Computed values

Within HSE06 hybrid DFT, the (101̄0) surface plane of Zr₃NiCu₂Al₃ (P6̄2m) (thickness t = 11.2 Å) is found to have a WF of 3.27 eV.
The (10-11) surface of Mg2Ga (P63/mmc) (10.6 Å film) was studied in PBEsol+D3(BJ), where its WF equals 3.88 eV.
A thin (100)-oriented layer of Zn₂In₃ (ca. 11 Å thick, outermost indium exchanged for gallium) was studied in DFT-LDA, where its WF equals 4.44 eV.
The (112̄0) surface plane of Ba₂PtCu (R3m) (thickness t = 8.9 Å) was studied in DFT-LDA, where its WF equals 2.82 eV.
The (110) surface plane of Sr₃Bi₂O (Cmcm) (thickness t = 11.3 Å) was studied in HISS (remark: doubtful), where its WF equals 2.13 eV.
Within r2SCAN meta-GGA, the (010) surface plane of TaW₂Mo (Immm) (thickness t = 4.5 Å) is found to have a WF of 4.57 eV.
The (101̄0) surface plane of CaAs (P6̄2m) (thickness t = 4.5 Å) was studied in BEEF-vdW, where its WF equals 3.14 eV.
Within DFT-LDA, the (001) surface plane of chromium (Cr) (Pm3̄n) (thickness t = 8.4 Å) is found to have a WF of 5.11 eV. Experimentally, Cr (Im-3m) has a work function of 4.37 eV (clean surface).
Within r2SCAN meta-GGA, the (11-20) surface of NiAgAl3 (R3m) (5.7 Å film) is found to have a WF of 4.30 eV.
Within r2SCAN meta-GGA, Al_Mo in a sheet of molybdenum ditelluride (MoTe₂) (with 25% aluminum) is found to have a WF of 4.81 eV.
The (110) surface of Ta8Au (I4/mmm) (20.4 Å film) was studied in HSE06 hybrid DFT, where its WF equals 4.85 eV.
Within r²SCAN+rVV10, the (110) surface plane of Ti₂WAl (P4/mmm) (thickness t = 6.8 Å) is found to have a WF of 4.73 eV.
Within DFT-LDA, the (001) surface plane of Ti₃Cu₂Al₄ (C2/m) (thickness t = 13.5 Å) is found to have a WF of 4.11 eV.
Within r²SCAN+SOC, the (100) surface plane of Ba₂TaS₂Se₂ (I4/mmm) (thickness t = 11.9 Å) is found to have a WF of 3.32 eV.
Within r²SCAN+SOC, the (001) surface plane of Ta₃Al₂C (P4₁32) (thickness t = 5.3 Å) is found to have a WF of 3.92 eV.
Within r²SCAN+D3(BJ), the (001) surface of Mo3Zn2N (P4132) (10.1 Å film) is found to have a WF of 4.32 eV.
A thin (001)-oriented layer of Au₂Cu₃Al₂ (≈13-Å-thick layer with the outermost Al substituted by Ga, indices in the ordered crystal's lattice basis) was studied in HISS, where its WF equals 4.38 eV.
Within DFT (PBEsol), the (100) surface of CaScSb (I4/mmm) (8.9 Å film) is found to have a WF of 3.31 eV.
A thin (001)-oriented layer of CaIn₂Ir₄Ge₄ (≈13-Å-thick layer with the outermost Ge substituted by Sn, indices in the ordered crystal's lattice basis) was studied in DFT (PBEsol), where its WF equals 4.66 eV.
Within r²SCAN+SOC, the (110) surface plane of ordered Hf₀.₂Zr₀.₈C (I4/mmm) (thickness t = 7.0 Å) is found to have a WF of 3.73 eV.
The (100) surface of Ni3Sn2Sb (Cmcm) (5.9 Å film) was studied in DFT (PBEsol), where its WF equals 4.48 eV.
The (100) surface plane of LaZr₂Ga₂ (I4/mmm) (thickness t = 8.5 Å) was studied in DFT (PBEsol), where its WF equals 3.43 eV.
The (110) surface plane of L21 MnFe₂Ge (thickness t = 7.9 Å) was studied in DFT-LDA (remark: doubtful), where its WF equals 4.98 eV.
The (110) surface plane of Hf₅MnRh₄ (P4/mmm) (thickness t = 9.0 Å) was studied in r2SCAN meta-GGA (remark: doubtful), where its WF equals 3.98 eV.